{"compound": "rutile-type TiO2(100) with a Ta(110) overlayer", "method": "r2SCAN+rVV10", "remark": "this method failed a lab check: a work of adhesion's change between two substrates", "W_sep [J/m2]": 2.41, "work of adhesion (capped at twice the metal surface energy) [J/m2]": 2.41, "equilibrium contact angle [degrees]": 99.0}
{"compound": "Fm-3m NaCl(110) on P-4m2 Ga2AsP(112) [zincblende (110)], fit 3", "method": "r2SCAN+rVV10", "W_sep [J/m2]": 0.700, "shortest nearest-neighbor distance across the interface [Å]": 2.54, "interfacial dipole energy [eV]": -1.53}
{"compound": "P-3m1 La2O3(01-11) on P63mc CdS(10-10)", "method": "r2SCAN+rVV10 with HSE06 band edges", "valence band offset (La2O3 relative to CdS) [eV]": -0.622, "conduction band offset (La2O3 relative to CdS) [eV]": 2.46}
{"compound": "NaCl(100) (Fm-3m)/MgSe2(100) (Pa-3)", "method": "r2SCAN+rVV10", "W_sep [J/m2]": 0.206, "shortest nearest-neighbor distance across the interface [Å]": 2.56, "interfacial dipole energy [eV]": -0.907}
{"compound": "orthorhombic Zn5Mn4O9", "space_group": "Cmc21, No. 36", "system": "partner: Pt(111), face: (1 0 0)", "method": "a learned potential, on a structure that it relaxed and DFT didn't", "W_ad on Pt(111) (MLIP energies and geometry, not DFT-relaxed) [J/m2]": 1.51, "wetting ratio with Pt(111) from a machine-learned potential (structure relaxed with that potential, not with DFT)": 0.35, "interface energy with Pt(111) from a machine-learned potential (structure relaxed with that potential, not DFT) [J/m2]": 1.90}
{"compound": "MgCl2(0001) (P-3m1)/MoS2(0001) (P63/mmc)", "method": "r2SCAN+rVV10", "W_sep [J/m2]": 0.219, "shortest nearest-neighbor distance across the interface [Å]": 3.53, "interfacial dipole energy [eV]": -0.0480}
{"compound": "1L-MoSe2/1L-PdSe2", "method": "HSE06 with r2SCAN's spin-orbit shift", "theoretical band gap of PdSe2 [eV]": 2.25, "theoretical band gap of MoSe2 [eV]": 1.79}
{"compound": "Pd2B(101) (Pnnm)/CuGaS2(101) (I-42d)", "method": "r2SCAN+rVV10", "remark": "this method failed a lab check: work of separation", "W_sep [J/m2]": 1.27}
{"compound": "W(110) on Mo2N(101) (anti-anatase structure)", "method": "r2SCAN+rVV10", "W_sep [J/m2]": 4.76, "work of adhesion (capped at twice the metal surface energy) [J/m2]": 4.76, "equilibrium contact angle [degrees]": 77.5, "metal–substrate distance [Å]": 1.39}
{"compound": "rhombohedral PdAlO2", "space_group": "R-3m, No. 166", "method": "r2SCAN", "K_0 [GPa]": 207}
{"compound": "YNi2(111) (Fd-3m)/SrCl2(111) (Fm-3m)", "method": "r2SCAN+rVV10", "shortest nearest-neighbor distance across the interface [Å]": 2.31, "interfacial dipole energy [eV]": 0.892}
{"compound": "Hf(10-10) (P63/mmc)/4H SiC(10-10) interface", "method": "r2SCAN+rVV10 with HSE06 band edges", "remark": "this method failed a lab check: a barrier's change between two metals on one substrate", "Schottky barrier to the conduction band [eV]": 1.59, "Schottky barrier to the valence band [eV]": 1.55}
{"compound": "Fe(110) on CaWO4(001) (scheelite structure)", "method": "r2SCAN+rVV10 with HSE06 band edges", "Schottky barrier to the conduction band [eV]": 1.25}
{"compound": "SrF2(111) (Fm-3m)/PbF2(111) (Fm-3m)", "method": "r2SCAN+rVV10", "W_sep [J/m2]": 0.943, "shortest nearest-neighbor distance across the interface [Å]": 2.48, "interfacial dipole energy [eV]": -0.359}
{"compound": "BiOI(001) (P4/nmm)/ThOTe(001) (P4/nmm) heterojunction", "method": "r2SCAN+rVV10 with HSE06 band edges", "valence band offset (BiOI relative to ThOTe) [eV]": -1.69, "conduction band offset (BiOI relative to ThOTe) [eV]": -0.217}
{"compound": "hexagonal Ta5Ga3N", "space_group": "P63/mcm, No. 193", "method": "r2SCAN", "mean atomic volume [Å3/atom]": 14.9}
{"compound": "RuO2(100) (P42/mnm)/ThO2(110) (Fm-3m) interface", "method": "r2SCAN+rVV10 with HSE06 band edges", "remark": "this method failed a lab check: a barrier's change between two metals on one substrate", "Schottky barrier to the conduction band [eV]": 3.64, "Schottky barrier to the valence band [eV]": 2.39}
{"compound": "interface between Al3Ba and HfSiO4", "method": "r2SCAN with HSE06 band edges", "remark": "a learned potential made the glass; doubtful", "Schottky barrier to the valence band [eV]": 5.15}
{"compound": "HfIr3(100) (Pm-3m)/CaS(100) (Fm-3m) interface, lattice match 2", "method": "r2SCAN+rVV10 with HSE06 band edges", "remark": "this method failed a lab check: a barrier's change between two metals on one substrate", "Schottky barrier to the conduction band [eV]": 0.762, "Schottky barrier to the valence band [eV]": 2.63}
{"compound": "SrAl4O7(001) (C2/c)/C(100) (Fd-3m)", "method": "r2SCAN+rVV10", "shortest nearest-neighbor distance across the interface [Å]": 1.25}
{"compound": "I41/amd YSi2(103) on Fm-3m CaO(100), fit 2", "method": "r2SCAN+rVV10", "remark": "this method failed a lab check: work of separation", "W_sep [J/m2]": 0.804}
{"compound": "Cs(110) (Im-3m)/GaN(11-20) (P63mc)", "method": "r2SCAN+rVV10", "remark": "this method failed a lab check: work of separation", "W_sep [J/m2]": 0.571}
{"compound": "NaF(100) (Fm-3m)/Ba2ZrS4(001) (I4/mmm)", "method": "r2SCAN+rVV10", "W_sep [J/m2]": 0.378, "shortest nearest-neighbor distance across the interface [Å]": 2.78, "interfacial dipole energy [eV]": -0.895}
{"compound": "Pt(110) (Fm-3m)/La2O3(01-11) (P-3m1)", "method": "r2SCAN+rVV10", "shortest nearest-neighbor distance across the interface [Å]": 2.05, "interfacial dipole energy [eV]": 1.95}